(101)-oriented alpha-cristobalite SiO2 with 4.9 Q3 Si-OH surface sites per nm², band of the O-H stretch of weakly hydrogen-bonded OH bonded to Si (the lower in wavenumber of 2 such; one mode per cell) at the reacting site before the step O-H* + HfCp(NMe2)3 → O-Hf(NMe2)3* + CpH, A_cell = 1.6 nm²; rev-vdW-DF2 (remark: not checked against measurements); IIR per cell (E ⊥ surface) 17 km/mol
a-GaZnO (Ga:Zn = 1:1), O atom (bonded to 2 Ga and 1 Zn; 3.11 Å from the defect) at an O vacancy (charge +2; the missing O was bonded to 2 Ga and 2 Zn; nearest metals Ga at 2.2 Å, Zn at 2.4 Å, Zn at 2.5 Å, Ga at 2.6 Å and Ga at 3.2 Å); r²SCAN (remark: not checked against measurements; a learned potential made the glass; without the cell's charged background, about 0.2 eV higher per unit of positive charge; with the core hole its sign may differ); initial-state O 1s core-level binding energy shift relative to the O average in the defect-free film 0.40 eV; initial-state ΔBE(O 1s) vs. the same atom without the defect 0.38 eV